Calculated properties

Task: estimate the rVV10 result for a neutral Sn-on-Hf antisite in HfSnS2Te2 in P3m1 (24-atom cell, from the pure elements).
Answer: defect formation energy 3.0 eV

Q: What does N12 give for the I_i^{×} defect in K2LaO6I in Fm-3m, #225 (40-atom cell, from the pure elements)?
A: The defect formation energy is 6.0 eV.

Task: estimate the r²SCAN result for the Ga_Sn^{×} defect in CuGaSnSe4 in I-4, #82 (35-atom cell, from the pure elements).
Answer: defect formation energy -0.3 eV

Q: What does PBEsol give for a neutral Ni vacancy (next to 4 Co, 4 Ni and 4 Pt) in FeCo2PtNi4 in P4mm (32-atom cell, from the pure elements)?
A: The defect formation energy is 1.6 eV.